{"compound": "ordered Cd0.5Zn0.5O", "space_group": "R-3m", "method": "PBEsol", "mean density of states in a window of roughly ±0.2 eV centred on EF [states/eV per atom]": 0.155}
{"compound": "PbSiGe2", "space_group": "R3m", "method": "LDA+SOC", "mean density of states in a window of roughly ±0.2 eV centred on EF [states/eV per atom]": 0.140}
{"compound": "Be2Hf2AlSb", "space_group": "P-6m2", "method": "TPSS", "mean density of states in a window of roughly ±0.2 eV centred on EF [states/eV per atom]": 0.158}
{"compound": "Ti3CoPd2Ge3", "space_group": "Amm2", "system": "+1% uniaxial strain along [100]", "method": "PBE", "mean density of states in a window of roughly ±0.2 eV centred on EF [states/eV per atom]": 0.793, "energy relative to the unstrained structure [meV atom⁻¹]": 0.657, "axial stress under uniaxial loading (tensile positive) [GPa]": 1.081}
{"compound": "CuO", "space_group": "P42/mmc", "system": "using the AgO cell parameters", "method": "LDA", "mean density of states in a window of roughly ±0.2 eV centred on EF [states/eV per atom]": 0.596, "average Fermi velocity [10⁵ m/s]": 2.864}
{"compound": "WHfS4", "system": "2D sheet, using the WMoS4 cell parameters", "method": "PW91", "mean density of states in a window of roughly ±0.2 eV centred on EF [states/eV per atom]": 0.475}
{"compound": "TaCuS2", "space_group": "P63mc", "system": "biaxially strained by +1.5% in the (0001) plane", "method": "PBE", "mean density of states in a window of roughly ±0.2 eV centred on EF [states/eV per atom]": 0.041, "energy relative to the unstrained structure [meV atom⁻¹]": 4.207, "half-trace of the in-plane stress tensor (compression negative) [GPa]": 2.846}
{"compound": "ScNbN2Br2", "space_group": "P-6m2", "system": "using the ScNbN2I2 cell parameters", "method": "RPBE+SOC", "mean density of states in a window of roughly ±0.2 eV centred on EF [states/eV per atom]": 0.772}
{"compound": "InAs", "space_group": "P4/nmm", "method": "vdW-DF-cx", "remark": "doubtful", "mean density of states in a window of roughly ±0.2 eV centred on EF [states/eV per atom]": 0.204}
{"compound": "δ-WN", "space_group": "P-6m2", "method": "revPBE", "mean density of states in a window of roughly ±0.2 eV centred on EF [states/eV per atom]": 0.500, "average Fermi velocity [10⁵ m/s]": 7.182}
{"compound": "Ni4SiGe3", "space_group": "Pm", "system": "+2% biaxial strain in the (001) plane, other dimensions held", "method": "TPSS", "mean density of states in a window of roughly ±0.2 eV centred on EF [states/eV per atom]": 0.309}
{"compound": "BSb3As4", "space_group": "Amm2", "system": "using the BAl3As4 cell parameters", "method": "PBEsol", "mean density of states in a window of roughly ±0.2 eV centred on EF [states/eV per atom]": 0.387}
{"compound": "Pt6GeSi2", "space_group": "P-6", "system": "biaxially strained by +3% in the (0001) plane", "method": "rev-vdW-DF2", "mean density of states in a window of roughly ±0.2 eV centred on EF [states/eV per atom]": 0.203, "energy relative to the unstrained structure [meV atom⁻¹]": 12.45, "half-trace of the in-plane stress tensor (compression negative) [GPa]": 4.238}
{"compound": "IrAl3", "space_group": "R-3m", "system": "uniaxially strained by -1.6% along [1-100]", "method": "vdW-DF-cx", "mean density of states in a window of roughly ±0.2 eV centred on EF [states/eV per atom]": 0.394, "energy relative to the unstrained structure [meV atom⁻¹]": 2.273, "axial stress under uniaxial loading (tensile positive) [GPa]": -3.075}
{"compound": "Pb3Si", "space_group": "R3m", "method": "RPBE", "mean density of states in a window of roughly ±0.2 eV centred on EF [states/eV per atom]": 0.266}
{"compound": "AgCuIn4", "space_group": "I422", "system": "uniaxially strained by +3% along [001]", "method": "PBEsol", "mean density of states in a window of roughly ±0.2 eV centred on EF [states/eV per atom]": 0.390, "energy relative to the unstrained structure [meV atom⁻¹]": 1.812, "axial stress under uniaxial loading (tensile positive) [GPa]": 0.753}
{"compound": "Ti2NbRu4Al", "space_group": "R-3m", "system": "+1.6% biaxial strain in the (11-20) plane", "method": "PBE", "mean density of states in a window of roughly ±0.2 eV centred on EF [states/eV per atom]": 0.172, "energy relative to the unstrained structure [meV atom⁻¹]": 7.904, "half-trace of the in-plane stress tensor (compression negative) [GPa]": 5.661}
{"compound": "AgInOS", "space_group": "P3m1", "system": "at 4 GPa", "method": "PW91", "mean density of states in a window of roughly ±0.2 eV centred on EF [states/eV per atom]": 0.419, "average Fermi velocity [10⁵ m/s]": 2.696}
{"compound": "HoCoCd2Ga3", "space_group": "P-4m2", "system": "biaxially strained by -3% in the (001) plane", "method": "PBE", "mean density of states in a window of roughly ±0.2 eV centred on EF [states/eV per atom]": 0.902, "spin polarization near EF [%]": -40.83, "maximum spin magnetic moment on a single atom [Bohr magnetons]": 3.625, "energy relative to the unstrained structure [meV atom⁻¹]": 26.74, "half-trace of the in-plane stress tensor (compression negative) [GPa]": -3.896}
{"compound": "NbSbCl", "space_group": "P3m1", "method": "vdW-DF-cx", "mean density of states in a window of roughly ±0.2 eV centred on EF [states/eV per atom]": 0.548, "average Fermi velocity [10⁵ m/s]": 4.132}
{"compound": "NbWS2Se2", "system": "2D sheet, -0.5% uniaxial strain along the shortest lattice vector", "method": "GFN1-xTB (tight binding)", "mean density of states in a window of roughly ±0.2 eV centred on EF [states/eV per atom]": 0.737, "energy relative to the unstrained structure [meV atom⁻¹]": 0.122, "in-plane uniaxial stress (+ tensile, − compressive) [N/m]": -0.367}
{"compound": "Ge3C", "space_group": "P-4m2", "method": "PBE", "mean density of states in a window of roughly ±0.2 eV centred on EF [states/eV per atom]": 0.066}
{"compound": "ordered Ta0.25Nb0.75N", "space_group": "P3m1", "system": "at 3 GPa", "method": "r²SCAN", "mean density of states in a window of roughly ±0.2 eV centred on EF [states/eV per atom]": 0.502}
{"compound": "ordered PbSi0.5Ge1.5", "space_group": "P3m1", "method": "r²SCAN+rVV10", "mean density of states in a window of roughly ±0.2 eV centred on EF [states/eV per atom]": 0.111}
{"compound": "CrMn3O6", "space_group": "R3", "method": "revPBE", "mean density of states in a window of roughly ±0.2 eV centred on EF [states/eV per atom]": 0.479, "spin polarization near EF [%]": 98.62, "maximum spin magnetic moment on a single atom [Bohr magnetons]": 3.545}
{"compound": "L10 TiGa", "system": "at 3 GPa", "method": "PBEsol", "mean density of states in a window of roughly ±0.2 eV centred on EF [states/eV per atom]": 0.715, "average Fermi velocity [10⁵ m/s]": 4.183}
{"compound": "TaMo3", "space_group": "Pm-3m", "method": "PBE", "mean density of states in a window of roughly ±0.2 eV centred on EF [states/eV per atom]": 1.540, "average Fermi velocity [10⁵ m/s]": 3.323}
{"compound": "TiVMnNi", "space_group": "P4mm", "method": "PBEsol", "mean density of states in a window of roughly ±0.2 eV centred on EF [states/eV per atom]": 1.256, "average Fermi velocity [10⁵ m/s]": 2.215}
{"compound": "RuCoNiSi6", "space_group": "P3m1", "system": "at 5 GPa", "method": "r²SCAN+rVV10", "mean density of states in a window of roughly ±0.2 eV centred on EF [states/eV per atom]": 0.311}
{"compound": "SrRuO3", "space_group": "I4/mcm", "method": "vdW-DF-C09", "mean density of states in a window of roughly ±0.2 eV centred on EF [states/eV per atom]": 0.592, "spin polarization near EF [%]": -16.05, "maximum spin magnetic moment on a single atom [Bohr magnetons]": 0.998, "lab value": "SrRuO3 (perovskite, Pnma): ordered moment = 1.4 μB (for Ru, neutron diffraction)"}
{"compound": "AgSn3", "space_group": "Cmmm", "system": "using the AgIn3 cell parameters", "method": "r²SCAN", "mean density of states in a window of roughly ±0.2 eV centred on EF [states/eV per atom]": 0.389, "average Fermi velocity [10⁵ m/s]": 9.892}
{"compound": "eta-AuSn4", "space_group": "Ccce", "system": "using the CuSn4 cell parameters", "method": "vdW-DF", "mean density of states in a window of roughly ±0.2 eV centred on EF [states/eV per atom]": 0.483}